First-principles data

transition state in the aqueous cleavage of the Ti-O bond of Ti(OH)3-OSi(OH)3 (a cluster model of a silicate of Ti) by water, 3 further explicit waters, in pure water, hydrolysis; at this point: Ti-O breaks by B3LYP-D4/C-PCM => interatomic distance r(Ti-O) for the bond to the departing group 2.786 angstrom, unsigned wavenumber of the imaginary mode 74 cm-1
a-SiO₂ surface with OH coverage of 4.1 nm⁻², etch step (*O)SiF3 + NH3(g) → *OH + SiF3(NH2)(g) (NH3 breaking the last Si-O back bond; once the site has reacted with 2 HF), Si site, reactant r(Si-F) = 1.56, 1.57, 1.57 Å and r(Si-O) = 1.60 Å, rupture of the 1.60 Å bond, A_cell = 1.45 nm² by r2SCAN+rVV10 (remark: one patch of a glass that a learned potential made; one site of one small amorphous model; the surface is metastable, as it has a lower form) => length of the newly formed O–H bond in the product 0.98 angstrom
perovskite BaTiO3 with 1 Y for Ti and 1 Ta for Ti in 8 formula units, lowest arrangement found, stress-free, space group Cm, pseudocubic axes a ≤ b ≤ c, single domain at 0 K and fixed strain by LDA (remark: the same calculation in r2SCAN+rVV10 missed its lab check; the cell is polar, so this may be a frozen ferroelectric's response) => average static dielectric constant 65.4, static εr (E ∥ a) 84.3, static κ along the b axis 84.3, total (ionic + electronic) dielectric constant in the c direction 27.8
gaseous GeMe3(OSiH3), name: trimethyl(siloxy)germane by binary-encounter-Bethe (BEB) theory on Hartree-Fock orbitals with an ωB97M-V threshold (remark: not checked against measurements) => ionization rate constant Kiz for Maxwellian electrons at Te = 2 eV 2.7e-16 m³/s, ionization rate constant Kiz for Maxwellian electrons at Te = 3 eV 2.6e-15 m³/s, ionization rate constant Kiz for Maxwellian electrons at Te = 5 eV 1.9e-14 m³/s, ionization rate constant Kiz for Maxwellian electrons at Te = 10 eV 1.1e-13 m³/s
Ir adatom on Co(101̄0) by RPBE => d_min(adatom–Co) at the saddle point of the lowest-energy hopping path 2.30 angstrom, saddle-point height over the outermost atom of the clean surface, lowest-energy hopping path 1.37 angstrom, Bader charge at the transition state of the lowest-barrier hop -0.54 e, magnitude of the adatom's Hirshfeld spin moment at the transition state of the lowest-barrier hop 1.36 μB
gaseous Sm(C2H12B2N)3 (C2H12B2N has SMILES [BH3-][N+]([BH3-])(C)C), from the crystal with space group P21/c, 4 formula units per primitive cell by rev-vdW-DF2 => magnitude of the molecular dipole 0.03 D
neighbouring pair of S vacancies in one S sublayer of free-standing monolayer 1T-SnS₂ by r2SCAN+rVV10 (remark: the same atoms are lower as another defect; not checked against measurements) => neutral formation energy referenced to α-S 3.62 eV, formation energy at q = 0 under tin-rich conditions 2.24 eV, formation energy at q = 0 under sulfur-rich conditions 3.62 eV
CCHCHC(CH)CHC* → CCHCHC(C)CHC* + H* on Ru(0001) by harmonic transition-state theory on r2SCAN+rVV10//rev-vdW-DF2 (remark: the same calculation in rev-vdW-DF2 missed its lab check on barriers) => log10(kf/s⁻¹) at 200 °C 10.1, log10(kf/s⁻¹) at 300 °C 10.7, log10(kf/s⁻¹) at 400 °C 11.2, log10 kb (s⁻¹ per site, unit coverages) at 300 °C 7.7